Computed values

- calcite-type BGaO3, zinc-for-boron substitution, 1-in-8 replacement: PBE lattice constant a 4.692 Å, lattice constant c 14.45 Å, mean distance from the doped site to its 3 nearest neighbours 1.796 Å, change in volume per atom 3.038 %
- CoNi$_3$Si$_4$ [#146], Ga incorporated on the Si sublattice ($\mathrm{Ga_{Si}}$) (next to 1 Co, 6 Ni and 6 Si), substitution level 1/16: r2SCAN substitution energy -0.23 eV
- rutile-type F$_2$Ni: SCAN largest spin moment on one atom 1.741 μB [measured: ordered moment = 2 μB (tetragonal, for Ni, 23 K)]
- CdH$_4$O$_4$Zn [#10], 2D sheet, 1 layer thick: LDA electron affinity 2.10 eV